crystal  case  method  remark  energy with respect to the monoclinic-phase film [meV per formula unit]
Al-doped tetragonal (P42/nmc) ZrO$_2$ with Al on 12.5% of cation sites and compensating vacancies on 3.12% of O sites  epitaxially strained to the (001) plane of the polar phase at 0% biaxial strain, in its own lowest-energy orientation, single Zr$_{28}$Al$_4$O$_{62}$ SQS  DFT-r2SCAN  the same calculation in r2SCAN+rVV10 missed its lab check; the tetragonal cell is distorted, and is tetragonal only on average  0.8
polar Pca2₁ phase of Hf$_{0.5}$Zr$_{0.5}$O$_2$ with 12.5 cat.% La and compensating vacancies on 3.12% of O sites  epitaxially strained to the (001) plane of the polar phase at -2% biaxial strain, in its own lowest-energy orientation, single Hf$_{14}$Zr$_{14}$La$_4$O$_{62}$ SQS  HSE06 on r²SCAN+rVV10 geometries  not checked against measurements  -16.6